Simulation summary

We ran PBE on L21 Ni2MnGe and found that its crystal density is 8.31 g/cm^3, its decomposition energy (negative if stable) is 34 meV per atom, its cohesive energy is 4.49 eV atom⁻¹ and its DOS at EF is 0.66 per eV per atom.
We ran r2SCAN on Ba2YAlPo5 [Cmc21] and found that its crystal density is 6.82 g/cm^3, its decomposition energy (negative if stable) is 2 meV per atom and its cohesive energy is 3.85 eV atom⁻¹.
When tetragonal ThIr4B4 [P4_2/n] is calculated with r2SCAN, the crystal density is 14.71 g/cm^3, the decomposition energy (negative if stable) is 6 meV per atom, the cohesive energy is 7.21 eV atom⁻¹ and the DOS at EF is 0.30 per eV per atom.
We ran r2SCAN+rVV10 on trigonal Sr2SCl2 [P-3m1] and found that its crystal density is 3.28 g/cm^3, its decomposition energy (negative if stable) is 56 meV per atom and its cohesive energy is 4.62 eV atom⁻¹.
When KLuSnO4 [Pnma] is calculated with r2SCAN+rVV10, the crystal density is 6.92 g/cm^3, the decomposition energy (negative if stable) is 9 meV per atom and the cohesive energy is 5.54 eV atom⁻¹.
We ran r2SCAN on Na3BaLaO4 [P21/m] and found that its crystal density is 4.39 g/cm^3 and its cohesive energy is 4.60 eV atom⁻¹.
We ran r2SCAN on orthorhombic SrCaSi [Pnma] and found that its crystal density is 2.85 g/cm^3, its decomposition energy (negative if stable) is -19 meV per atom and its cohesive energy is 3.40 eV atom⁻¹.
When rhombohedral LiZnAsO4 [R3] is calculated with r2SCAN+rVV10, the crystal density is 3.99 g/cm^3, the decomposition energy (negative if stable) is -18 meV per atom and the cohesive energy is 4.33 eV atom⁻¹.
We ran r2SCAN on KBa2NbO5 [I4/mcm] and found that its crystal density is 4.82 g/cm^3, its decomposition energy (negative if stable) is 94 meV per atom and its cohesive energy is 5.62 eV atom⁻¹.
As measured, AgTaS3 (phase not stated) has a density of 6.82 g/cm³ (orthorhombic, layered). We ran r2SCAN on AgTaS3 [Cmcm] and found that its crystal density is 6.86 g/cm^3, its decomposition energy (negative if stable) is 0 meV per atom, its cohesive energy is 4.74 eV atom⁻¹ and its DOS at EF is 0.01 per eV per atom.
When rhombohedral TlAc2I2 [R-3m] is calculated with rev-vdW-DF2, the crystal density is 7.14 g/cm^3, the decomposition energy (negative if stable) is 50 meV per atom and the DOS at EF is 0.50 per eV per atom.
We ran r2SCAN on Co23B6 [Fm-3m] and found that its crystal density is 8.45 g/cm^3, its decomposition energy (negative if stable) is 34 meV per atom, its cohesive energy is 5.11 eV atom⁻¹ and its DOS at EF is 0.78 per eV per atom.